{"formula": "LiLuC₂O₆", "sg": "R-3", "case": "cadmium atom occupying a lutetium lattice site (Cd(Lu)), on 1 of 4 sublattice sites", "xc": "PBEsol+U", "net spin moment of the cell [μB]": 1, "largest spin moment on one atom [μB]": 0.071}